Calculated properties

| formula | space group | system | method | remark | result |
|---|---|---|---|---|---|
| Nb2O5 | - | neutral O vacancy (site 1 of 5) in a sheet, 28-atom cell | HSE06 | - | computed widest DOS gap near the Fermi level E_F 2.836 eV; computed ε(lowest unoccupied) − ε(highest occupied) 1.088 eV |
| Mn3VFe4Co4Si4 | P-43m | - | PBE | - | computed electronic band gap 0.00 eV |
| ferroelectric LiTaO3 | R3c | Nb substituting for Ta, 1 in 8 | PBE | - | unit cell dimension a 5.192 angstrom; c-axis length 13.93 angstrom; average distance from the dopant site to its 6 nearest neighbors 2.011 angstrom; atomic volume change ΔΩ/Ω_0 0.012 % |
| fluorite-type PtAl2 | - | (111)-oriented surface, 10.2 Å thick film | PBEsol | - | N(E) within ~0.2 eV of E_F 0.385 states/eV per atom |
| Cd2ZnTe3 | Cmc2_1 | (110)-oriented surface, 4.4 Å thick film | HSE06@PBE | - | electron affinity (EA) 2.94 eV |
| AlBPN | I2_12_12_1 | - | PBEsol | - | highest Gamma-point phonon wavenumber of the calculated cell 901.0 cm-1; mixing energy relative to AlBN2 and AlBP2 in the P-4m2 structure 175.6 meV per atom |
| ZrTiSi2 | Pmn2_1 | (100)-oriented surface, 3.7 Å thick film | LDA | doubtful: it includes the strain energy of another functional's geometry | surface energy σ 2.23 J/m^2 |
| YLu3O6 | Cm | - | MACE-MPA-0 (machine-learned potential) | - | volume 13.0 Å3/atom |
| TaWMo2S8 | Pmm2 | neutral Mo-on-S antisite defect (Mo_S) (next to 2 Mo and 1 W), 24 atoms per supercell, pure elements as reference | MACE-MPA-0 (machine-learned potential) | doubtful: it includes the strain energy of another functional's geometry | E_form 4.23 eV |
| Ra | - | film with its surfaces parallel to the (110) planes, ca. 11 Å thick, outermost radium exchanged for molybdenum | PBEsol | - | E_vac − E_F 3.74 eV |
| NiPtCo2O4 | P2/m | - | PBE | doubtful | magnetic moment 0.05 Bohr magnetons per atom |
| TaNbN2 | Cm | Mo substituting for Ta (site 2 of 2), 1 in 8 | PBEsol | - | unit cell dimension a 10.60 angstrom; b 2.883 angstrom; c-axis length 5.767 angstrom; average distance from the dopant site to its 6 nearest neighbors 2.205 angstrom; atomic volume change ΔΩ/Ω_0 -0.468 % |